DFT results

We ran HSE06 with spin-orbit coupling where it matters, at 300 K on NdLuO$_3$ in Pnma, No. 62 (remark: without spin-orbit coupling) and found that its density-of-states mass of the electrons in HSE06 is 0.49 mₑ. We ran HSE06 with spin-orbit coupling where it matters, at 300 K on sillenite-type Bi$_{12}$SiO$_{20}$ and found that its density-of-states mass of the electrons in HSE06 is 1.68 mₑ. We ran HSE06 with spin-orbit coupling where it matters, at 300 K on CaPt$_3$O$_6$ in Cmmm, No. 65 and found that its density-of-states mass of the electrons in HSE06 is 2.49 mₑ.